Computed values

With HSE06 on r2SCAN+rVV10 geometries, we obtain for the 180° DW on (100) in o-HfO2 (Pca21) (with the tetragonal pattern reversed and the polar layers in register, at -2% biaxial strain across the polar axis) (remark: not checked against measurements) a domain wall energy of 220.8 mJ/m² and a barrier for the whole wall to move one step with oxygen crossing the cation plane of 45.8 mJ/m².